formula; symmetry; case; method; calculated smallest direct gap [eV]
trigonal HfPtS2Se2; P3m1; uniaxial strain ε = +1% along [1-100]; PBE0@PBE; 2.697